Simulation summary

At the ωB97X-D3(BJ) level, the transition state of the gas-phase ligand exchange Ir(acac)(CO)2 + AlH(CH3)2 → IrH(CO)2 + Al(acac)(CH3)2 (singlet path, step 2 of 2; acac: acetylacetonate) shows a r(Ir–O) of the scissile bond of 2.07 Å, a Mayer bond order for the iridium–oxygen bond that undergoes cleavage in the reaction of 0.33, a r(Al–H) of the scissile bond of 2.09 Å, a Mayer bond order for the aluminum–hydrogen bond that undergoes cleavage in the reaction of 0.21, an Ir–H distance (bond formed in the reaction) of 1.66 Å and an Ir-H Mayer bond order (bond formed by the reaction) of 0.67.